Simulation summary

crystal & space group & system & theory & remark & result & experiment \\
\hline
hexagonal Al$_{3}$RhCa$_{2}$ (10$\bar{1}$2) surface & P6$_{3}$/mmc, No. 194 & - & DFT (r2SCAN) & - & E$_{vac}$ − E$_{F}$ 3.04 eV & - \\
hexagonal GaSrAsO & P6$_{3}$mc, No. 186 & - & hybrid DFT (HSE06) & - & ΔE$_{f}$ -1.70 eV atom⁻¹ & - \\
AlPO4 & I-4 & - & r²SCAN+rVV10 & - & ground-state exciton binding energy including lattice screening 0.9526 eV; ground-state exciton radius with lattice screening 2.4 Å; proportion of the lowest exciton's binding energy removed by lattice screening, whether it is direct or indirect 36 %; 90th-percentile phonon energy weighted by contribution to ionic screening 153 meV & - \\
rhombohedral Ag$_{2}$Pt$_{3}$ & R$\bar{3}$m, No. 166 & - & r²SCAN+rVV10 & - & ρ 17.00 g/cc; formation energy ΔE$_{cp}$ relative to the most competing phases 22 meV/atom; cohesive energy (E$_{coh}$) 4.98 eV atom⁻¹; density of states at the Fermi energy 0.75 per eV per atom & - \\
rhombohedral NbZrC$_{2}$ & R$\bar{3}$m, No. 166 & - & DFT (r2SCAN) & - & shear elastic modulus 198 GPa; Young's modulus of elasticity 477 GPa & Zr0.5Nb0.5C (alloy, Fm-3m): Young's modulus 451 GPa (before irradiation) \\
tetragonal Co$_{2}$B & I4/mcm, No. 140 & - & DFT (r2SCAN) & - & shear elastic modulus 134 GPa; Young's modulus of elasticity 346 GPa & - \\
orthorhombic InMgDy$_{3}$ (1 5 1) surface & Cmcm, No. 63 & - & DFT (r2SCAN) & - & E$_{surf}$ 1.04 J/m^2 & - \\
BaTa2O6 & Fm-3m & - & r²SCAN with the gap of HSE06, with independent particles & - & max. principal optical refractive index extrapolated to zero photon energy 2.14; single-oscillator energy E$_{0}$ 7.6 eV & - \\
rhombohedral AlZnPS & R3m, No. 160 & - & DFT (r2SCAN) & - & highest principal lattice thermal conductivity (LTC) at 300 K from an r2SCAN phonon BTE calculation 22.66 W m⁻¹ K⁻¹ & - \\
orthorhombic Pt$_{2}$Ni (2 1 0) surface & Pnma, No. 62 & - & DFT (r2SCAN) & - & E$_{surf}$ 1.72 J/m^2 & - \\
orthorhombic HgTl$_{2}$Se$_{2}$ & Pbam, No. 55 & - & hybrid DFT (HSE06) & - & theoretical energy gap 0.92 eV & - \\
Ag$_2$BeGeSe$_4$ & I$\bar{4}$ & - & DFT (r2SCAN) & - & highest principal lattice thermal conductivity (LTC) at 300 K from an r2SCAN phonon BTE calculation 0.87 W m⁻¹ K⁻¹ & - \\
monoclinic Nb$_{3}$K$_{2}$Br$_{9}$ & C2/m, No. 12 & - & hybrid DFT (HSE06) & - & theoretical energy gap 1.57 eV & - \\
rhombohedral Ti$_{4}$ZrSr$_{5}$O$_{15}$ & R$\bar{3}$m, No. 166 & - & r²SCAN+rVV10 & - & ρ 5.20 g/cc; formation energy ΔE$_{cp}$ relative to the most competing phases 16 meV/atom; cohesive energy (E$_{coh}$) 6.66 eV atom⁻¹ & - \\
orthorhombic CdHg$_{2}$Te$_{2}$S & Cmc2$_{1}$, No. 36 & - & DFT (r2SCAN) & - & theoretical Kane energy at the minimum direct band gap 6.70 eV & - \\
tetragonal GaInAg$_{2}$S$_{4}$ & I$\bar{4}$, No. 82 & - & DFT (r2SCAN) & - & net magnetization 0.00 μB/atom & - \\
tetragonal CrScSr$_{2}$AsO$_{3}$ & P4/nmm, No. 129 & - & DFT (r2SCAN) & - & ΔE$_{f}$ -2.59 eV atom⁻¹ & - \\
monoclinic Sc$_{3}$AsTe (0 0 1) surface & P2$_{1}$/m, No. 11 & - & r²SCAN+rVV10 & - & E$_{vac}$ − E$_{F}$ 2.81 eV & - \\
monoclinic VTiCrS$_{4}$ & Cm, No. 8 & - & DFT (r2SCAN) & - & net magnetization 0.00 μB/atom & - \\
Mg8Ru & I4/mmm & - & DFT (r2SCAN) & - & net magnetization 0.00 μB/atom & - \\
monoclinic SbAsTe$_{3}$ & C2/m, No. 12 & - & r²SCAN+rVV10 & - & K$_{0}$ 25 GPa & - \\
orthorhombic Cu$_{2}$Sr$_{3}$Si$_{3}$ & Amm2, No. 38 & - & DFT (PBEsol) & - & ρ 3.95 g/cc; formation energy ΔE$_{cp}$ relative to the most competing phases 141 meV/atom; density of states at the Fermi energy 0.62 per eV per atom & - \\
orthorhombic Mo$_{2}$SBr$_{2}$ (1 0 0) surface & Cmcm, No. 63 & - & r²SCAN+rVV10 & - & ionization energy 5.07 eV & - \\
monoclinic Sn$_{2}$Zn$_{2}$SbP$_{3}$ & C2, No. 5 & - & DFT (r2SCAN) & - & shear elastic modulus 38 GPa; Young's modulus of elasticity 96 GPa & - \\
hexagonal ZrHf$_{3}$ (11$\bar{2}$0) surface & P6$_{3}$/mmc, No. 194 & - & DFT (r2SCAN) & - & E$_{surf}$ 1.93 J/m^2 & - \\
monoclinic Pr$_{2}$OS$_{2}$ & P2$_{1}$/c, No. 14 & - & G0W0 from r²SCAN & 4f levels left out & theoretical lowest direct QP bandgap (G0W0, before subtracting the exciton binding energy) 3.95 eV & - \\
stannite ZnCu$_{2}$SiTe$_{4}$ & I$\bar{4}$2m, No. 121 & - & Boltzmann equation in r²SCAN & - & coherence fraction κ$_{C}$/(κ$_{P}$ + κ$_{C}$) at 300 K from r2SCAN BTE calculations 1.00 %; κ$_{ph}$ anisotropy ratio (max/min, 300 K, r2SCAN-BTE) 1.26; 300 K lattice thermal conductivity (LTC) in the lowest-κ direction from r2SCAN Boltzmann transport calculations 7.32 W m⁻¹ K⁻¹; average phonon linewidth-to-frequency ratio at 300 K from the Boltzmann transport equation with r2SCAN 1.00 %; average κ$_{L}$ (r2SCAN, 300 K) 8.6 W m⁻¹ K⁻¹ & - \\
HgP & Pa-3 & - & DFT (r2SCAN) & - & net magnetization 0.00 μB/atom & - \\
KGe2N3 & Cmc21 & - & DFT (r2SCAN) & - & ε(0) 9.9 & - \\
trigonal Hf$_{6}$C & P$\bar{3}$1m, No. 162 & - & DFT (r2SCAN) & - & ratio of the two largest principal plasma energies (smaller/larger) 0.76; integrated solar absorptance A$_{sol}$ of an optically flat surface 46 %; luminous transmittance in daylight (10 nm film) 21 %; Q$_{LSP}$ (−ε′/ε″) at 633 nm 0.00; optical reflectivity at a wavelength of 633 nm 50 %; 633 nm reflectivity contrast between light polarizations 4 points & - \\
Sc5AsSe5 & C2/m & (101) surface & DFT (r2SCAN) & - & E$_{surf}$ 0.57 J/m^2 & - \\
Ta3Ir4Al & P4/mmm & - & DFT (r2SCAN) & - & ΔE$_{f}$ -0.77 eV atom⁻¹ & - \\